Calculated properties

At the r2SCAN level, NaYZn17 (R3m, No. 160) shows a mean E_vac for a set of vacancies of 0.69 eV.

At the r2SCAN level, Ni2TiSn (Fm-3m) shows a mean E_vac for a set of vacancies of 0.60 eV.

At the r2SCAN level, Re2Fe7 (P-3m1, No. 164) shows a mean E_vac for a set of vacancies of 2.21 eV.

At the r2SCAN level, Fe8Ni (R-3, No. 148) shows a mean E_vac for a set of vacancies of 1.93 eV.

At the r2SCAN level, HoNi4Zn8 (I4/mmm, No. 139) shows a mean E_vac for a set of vacancies of 1.13 eV.

At the PBEsol level, C40 VSi2 (P6_422, No. 181) shows a mean E_vac for a set of vacancies of 2.18 eV.

According to r2SCAN, Ti5Si4 (P4_12_12, No. 92) has a mean E_vac for a set of vacancies of 2.32 eV.

At the r2SCAN level, Ti4VGe3 (I4/mcm, No. 140) shows a mean E_vac for a set of vacancies of 1.97 eV.